Computed values

Formula, Case, Method, Remark, Bond length Zn-C [Å], Shortest bond length Zn-O (to the surface) [Å], Longest bond length Zn-O (to the surface) [Å], Height above the adsorbate-free surface's top heavy atom [Å]
"GaAs(110), with one OH on each top Ga and one H on each top As", "Zn atom (in C2H5Zn; bonded to C, and to 2 O of the surface) of the adsorbed product of the step O-H* + ZnEt2 → O-ZnEt* + C2H6, coverage 0.74 per nm²", r2SCAN+rVV10, "the surface is metastable, as it has a lower form; the product may have lower forms", 1.94, 1.81, 2.21, 1.0